1. A15 V3Sn: r2SCAN meta-GGA (remark: doubtful: it includes the strain energy of another functional's geometry) formation energy -0.12 eV per atom; vs experiment: formation enthalpy -66.9 kJ/mol (cubic, 298 K)
2. cubic copper diselenide, (001) face, 12.1 Å film: DFT (PBEsol) surface energy 0.26 J/m²
3. orthorhombic In2AlP3 [No. 44], (010) face, 18.2 Å film: PW91 (remark: doubtful: it includes the strain energy of another functional's geometry) surface energy 0.62 J/m²
4. rhombohedral Sc4In2AlN7 [No. 160], neutral missing N atom (v_N) (site 4 of 7), 42-atom cell: DFT (PBEsol) (remark: doubtful) net spin moment of the cell 0.199 μB, largest spin moment on one atom 0.023 μB
5. triclinic Ti4VCrC4 [No. 2], S incorporated on the C sublattice (S_C) (next to 2 Cr, 3 Ti and 1 V), 1 in 12: r2SCAN meta-GGA density of states within about 0.4 eV of the Fermi level 0.554 states/eV per atom
6. trigonal ordered Cd0.5Zn0.5O [No. 156], neutral Zn self-interstitial (Zn_i), 36-atom cell, from the pure elements: r2SCAN meta-GGA (remark: doubtful: it includes the strain energy of another functional's geometry) formation energy 0.97 eV
7. MnSb (manganese monoantimonide), (11-20)-oriented film, about 8 Å thick, with Pt for the outermost Mn: DFT (PBEsol) density of states within about 0.2 eV of the Fermi level 0.627 states/eV per atom, spin polarisation near the Fermi level -17.20 %, largest spin moment on one atom 2.414 μB
8. GaAl4N5 [C2/m], (100) surface, 4.2 Å film: DFT (PBE) work function 4.86 eV
9. trigonal ordered HgS0.5Se0.5 [No. 156], neutral Hg on the Se site (Hg_Se), under -3% of biaxial strain in the (0001) plane, 36-atom cell, from the pure elements: DFT (PBE) (remark: doubtful) formation energy 1.51 eV
10. antifluorite lithia, (110) face, 13.1 Å film: MACE-MPA-0+D3(BJ) (machine-learned potential) surface energy 1.42 J/m²
11. trigonal ZnSnAs2 (zinc tin diarsenide) [No. 156]: PET-MAD-S 1.6 (machine-learned potential) formation energy -0.21 eV per atom; vs experiment: ZnSnAs2 (I-42d): formation enthalpy -58.6 kJ/mol
12. Mg2CdZnS4 [I-42m], Mn substituting for Zn, under +1.2% of biaxial strain in the (001) plane, 1 in 4: DFT (PBE) substitution energy 0.41 eV
13. 1T-platinum(IV) selenide, two-dimensional crystal, 4 layers: DFT-LDA work function 5.02 eV
14. InGaSSe [R3m], sheet, 2 layers: PBE+D3(BJ) cleavage energy 0.32 J/m²
15. 6R-calcium disilicide, (11-20) face, 7.7 Å film: r²SCAN+rVV10 work function 3.59 eV
16. trigonal In3P2As [No. 156], (11-20) face, 6.3 Å film: r2SCAN meta-GGA ionization energy 5.32 eV